Computed values

crystal; space group; functional; result
monoclinic Mn2Fr3Cl8; C2/m; r2SCAN+U+rVV10; "mean Bader charge (Fr) 0.89 e; mean Bader charge (Mn) 1.47 e; mean Bader charge (Cl) -0.70 e"
rhombohedral Au3Ni3Te8; R-3m; r2SCAN+rVV10; "mean Bader charge (Ni) 0.13 e; mean Bader charge (Au) -0.32 e; mean Bader charge (Te) 0.07 e"
tetragonal AuSc3C; I4/mcm; r2SCAN; calculated band gap with spin-orbit coupling 0.00 eV
monoclinic Ag2Ba2Se3; C2/m; r2SCAN+rVV10; "gap slope with pressure 42.3 meV/GPa; calculated gap slope with log volume -1.97 eV; calculated least direct gap slope with log volume -1.97 eV; hydrostatic bulk modulus 46.6 GPa"